Computed values

| Crystal | Case | Method | Remark | XPS chemical shift of Zr 3d5/2 from the substrate component [eV] |
|---|---|---|---|---|
| pristine monoclinic ZrO₂(1̄11) | surface Zr atom (bonded to 6 O, and to O of the adsorbate; 1.3 Å below the adsorbate-free surface's top heavy atom; one of 3 alike) beside intact adsorbed Si(OEt)4, at a coverage of 0.75/nm² | HSE06 ΔSCF on r²SCAN+rVV10 geometries | its lab check passed, but had no case like this; less sure for a transition metal in a compound | 0.20 |